Calculated properties

HSE06 run on CaF2 (space group Fm-3m), Sr on Ca's site (remark: this charge state isn't settled) finished: nearest-neighbor Sr-F distance (charge state +1) = 2.39 Å, Sr off-site displacement, q = +1 = 0.06 Å